Simulation summary

Q: What does RPBE on r²SCAN geometries give for solute Y atoms in metallic rhodium (Fm-3m) (remark: the same calculation in r2SCAN missed its lab check on differences between solutes)?
A: The Q_vac (equilibrium, from the most stable site) is 2.91 eV.

Q: What does RPBE on r²SCAN geometries give for solute Rh atoms in elemental silver (Fm-3m) (remark: the same calculation in r2SCAN missed its lab check on differences between solutes)?
A: The Q_vac (equilibrium, from the most stable site) is 1.84 eV.

Task: estimate the PBEsol on r²SCAN geometries result for solute Sn atoms in hafnium (P6_3/mmc) (remark: the same calculation in r2SCAN missed its lab check on differences between solutes).
Answer: Q_vac (equilibrium, from the most stable site) 3.17 eV

Task: estimate the PBEsol on r²SCAN geometries result for solute Os atoms in tantalum metal (Im-3m) (remark: the same calculation in r2SCAN missed its lab check on differences between solutes).
Answer: Q_vac (equilibrium, from the most stable site) 5.20 eV

Task: estimate the RPBE on r²SCAN geometries result for dissolved Na in W (Pm-3n) (remark: the same calculation in r2SCAN missed its lab check on differences between solutes).
Answer: Q_vac (equilibrium, from the most stable site) 5.68 eV

Q: What does RPBE on r²SCAN geometries give for solute Sn atoms in zirconium (P6_3/mmc) (remark: the same calculation in r2SCAN missed its lab check on differences between solutes)?
A: The Q_vac (equilibrium, from the most stable site) is 2.79 eV.

Task: estimate the optB86b-vdW on r²SCAN geometries result for solute Cd atoms in copper (Fm-3m) (remark: the same calculation in r2SCAN missed its lab check on differences between solutes).
Answer: Q_vac (equilibrium, from the most stable site) 1.64 eV

Q: What does RPBE on r²SCAN geometries give for solute Cr atoms in gold (Fm-3m) (remark: the same calculation in r2SCAN missed its lab check on differences between solutes)?
A: The Q_vac (equilibrium, from the most stable site) is 1.09 eV.

Q: What does DFT (r2SCAN) give for solute Au atoms in osmium (P6_3/mmc) (remark: this method missed its lab check on differences between solutes)?
A: The Q_vac (equilibrium, from the most stable site) is 5.84 eV.